Q: What does harmonic transition-state theory on optB88-vdW//rev-vdW-DF2 give for the elementary step cyclo[C(CH)CHCHCHCH]* → cyclo[C(C)CHCHCHCH]* + H* on the Rh(100) surface (remark: the same calculation in rev-vdW-DF2 missed its lab check on barriers)?
A: The log10 of the forward rate constant in s⁻¹ at 200 °C is 7.6, the log10 of the forward rate constant in s⁻¹ at 300 °C is 8.6, the log10 of the forward rate constant in s⁻¹ at 400 °C is 9.3 and the log10 of the backward rate constant in site⁻¹ s⁻¹ at 300 °C and unit coverages is 7.4.

Q: What does harmonic transition-state theory on RPBE//rev-vdW-DF2 give for the reaction Ir(CH2CHCHCH2)(Cp)* + O* → Ir(Cp)* + CH2CHCHCH2O* on Ir(211) precovered with 7.7 O per nm² (1.82 nm² cell) (remark: the barrier may be too high, as the path starts above the reactants' lowest state; the barrier may be too low, as DFT didn't follow the whole path; DFT didn't follow the whole path; may be too fast, as any rise to the separated fragments isn't counted)?
A: The log10 k_fwd (s⁻¹ per site, unit coverages) at 200 °C is -3.5, the log10 k_fwd (s⁻¹ per site, unit coverages) at 300 °C is -0.4 and the log10 k_fwd (s⁻¹ per site, unit coverages) at 400 °C is 1.7.

Q: What does harmonic transition-state theory on optB88-vdW//rev-vdW-DF2 give for *CH3CH2I → *C2H5 + *I on CO*-precovered Mo(110), 10.7 CO* nm⁻² (1.12 nm² cell) (remark: the same calculation in rev-vdW-DF2 missed its lab check on clean surfaces' barriers)?
A: The log10 of the forward rate constant in s⁻¹ at 200 °C is 3.1, the log10 of the forward rate constant in s⁻¹ at 300 °C is 4.9, the log10 of the forward rate constant in s⁻¹ at 400 °C is 6.1, the log10 of the backward rate constant in site⁻¹ s⁻¹ at 300 °C and unit coverages is 0.4 and the base-10 logarithm of the reaction probability per incident gas molecule at 300 °C, if not blocked by the layer is -9.6.